* AlAs3Ga2 (space group #44): AM05 hole mass (harmonic mean over directions) 0.132 m_e
* GaInO6Sc2 (space group #8), uniaxial [010] strain of +1.5%, laterally clamped: r2SCAN (remark: doubtful) hole mass (harmonic mean over directions) 1.650 m_e
* AsLiO6W (space group #74): r2SCAN hole mass (harmonic mean over directions) 1.150 m_e
* LaYGa2O6 (space group R32): PBE (remark: doubtful) hole mass (harmonic mean over directions) 1.652 m_e
* InAl3O6 (space group R-3): PBE (remark: doubtful) hole mass (harmonic mean over directions) 1.363 m_e
* BaO6SrTiZr (space group #25), -1.6% uniaxial strain parallel to [001]: LAK hole mass (harmonic mean over directions) 1.381 m_e
* PbZn2SeTe2 (space group Cm): PBEsol hole mass (harmonic mean over directions) 0.457 m_e
* ordered MoS1.5Se0.5 (space group #156), +3.6% [11-20]/[0001] shear strain: r2SCAN hole mass (harmonic mean over directions) 0.732 m_e